| Crystal | Symmetry | Method | Remark | Mixing energy relative to EuPo and LaPo in the Fm3̄m structure [meV atom⁻¹] |
|---|---|---|---|---|
| LaEuPo₂ | P4/mmm, No. 123 | HSE06 | doubtful | 8.079 |